Calculated properties

VN in P63/mmc | DFT (PBE) | lattice parameter a 2.751 Å | c 10.59 Å | mass density 6.215 g/cm3 | mean nearest-neighbor separation 2.064 Å | shortest V–X distance (X in the first shell) 2.060 Å | longest V–neighbour distance in the first coordination sphere 2.076 Å [experimental value: VN (rock-salt (B1), Fm-3m): density = 6.13 g/cm³ (theoretical density from lattice constant)]
orthorhombic Sn₂GePb in No. 25 | PET-MAD-S 1.6 (machine-learned potential) | lowest optical-branch frequency at the BZ center (negative for an imaginary mode) 33.79 cm⁻¹
trigonal ZrSiC₂ in No. 156 | WC | calculated minimum direct energy gap 0.706 eV
HfZr2Ti2N5 in R-3m, -2% uniaxial strain along [0001] | DFT (PBEsol) | average volume per atom 11 Å3/atom
cubic perovskite SrNbO₃, (001) in-plane biaxial strain of -2.4% | DFT (PBE) | mass density 5.853 g/cm3 | mean nearest-neighbor separation 2.163 Å | shortest Sr–X distance (X in the first shell) 2.803 Å | longest Sr–neighbour distance in the first coordination sphere 2.861 Å | perpendicular strain ε⊥ along the (001) normal 1.568 %
HfSSe in P2/m, +0.75% biaxial strain in the (100) plane | PBE+D3(BJ) (remark: without LO-TO splitting) | top zone-centre optical mode 308 cm⁻¹
monoclinic TaPtS₄ in No. 10, external pressure of 0.5 GPa | r2SCAN+rVV10 | DOS within ~0.2 eV of EF 0.546 states/eV per atom
ZrS2 in P21/c, -2.4% biaxial strain in the (001) plane | DFT (PBEsol) | lattice parameter a 5.899 Å | b 6.194 Å | c 6.438 Å | mass density 4.433 g/cm3 | mean nearest-neighbor separation 2.495 Å | shortest Zr–X distance (X in the first shell) 2.439 Å [experimental value: unstrained ZrS2 (C6 (CdI2 type), P-3m1): density = 3.87 g/cm³ (298 K)]
tetragonal LiMg₆MnO₈ in No. 123, (100) in-plane biaxial strain of -1% | DFT (PBEsol) | DOS within ~0.4 eV of EF 0.046 states/eV per atom | highest spin moment of any atom 3.143 μB | E_strain 1.858 meV atom⁻¹ | mean in-plane normal stress in the tension-positive convention -3.237 GPa
tetragonal Mn₃Co₃GaPb in No. 99 | DFT (PBEsol) | DOS within ~0.2 eV of EF 1.178 states/eV per atom | highest spin moment of any atom 2.896 μB
monoclinic WPtSe₂Te₂ in No. 10 | optB88-vdW | average volume per atom 26 Å3/atom
orthorhombic In₇NP₆ in No. 44 | PET-MAD-S 1.6+D3(BJ) (machine-learned potential) | formation energy -0.3 eV per atom
Cs3MnFe2F9 in P63/mmc | PBE+U | average volume per atom 17 Å3/atom
B82 Ni₂In, external pressure of 16 GPa | DFT (PBEsol) | calculated bandgap 0.0 eV
orthorhombic W₃VS₈ in No. 25, applied [001]–[100] shear of +1.2% | PBE+D3(BJ) | mean nearest-neighbor separation 2.377 Å | shortest V–X distance (X in the first shell) 2.337 Å | longest V–neighbour distance in the first coordination sphere 2.363 Å
Ba3GeO5 in I4/mcm | DFT-LDA (remark: without LO-TO splitting) | top zone-centre optical mode 750 cm⁻¹
Hf4GaAlC2 in P-6m2 | SevenNet-0 (machine-learned potential) | bulk elastic modulus 128 GPa
hexagonal LiLa₂ZnGa₂ in No. 187 | MACE-MPA-0 (machine-learned potential) (remark: doubtful: it relaxed to a cell whose proportions differ from the given one's by over 8%; without LO-TO splitting) | top zone-centre optical mode 308 cm⁻¹
monoclinic CoAuCu₂Sn₄ in No. 10, (001) in-plane biaxial strain of -2% | MACE-MPA-0 (machine-learned potential) | average volume per atom 19 Å3/atom
cubic ZrIr₄Ag in No. 216 | DFT-LDA | mass density 16.84 g/cm3 | mean nearest-neighbor separation 2.709 Å | lattice parameter a 7.255 Å | mean bond length between the Ag site and its 16 nearest neighbours 3.041 Å
alpha-PbO2-type titanium dioxide | DFT (PBE) | longest O–neighbour distance in the first coordination sphere 2.125 Å
Cd2Si2P3I3 in Cm, at 1 GPa | rev-vdW-DF2 | average volume per atom 24 Å3/atom
tetragonal BiInO₂Se in No. 107 | vdW-DF-cx | DOS within ~0.2 eV of EF 0.153 states/eV per atom
BaYNiF7 in C2/c | DFT (r2SCAN) | highest spin moment of any atom 1.760 μB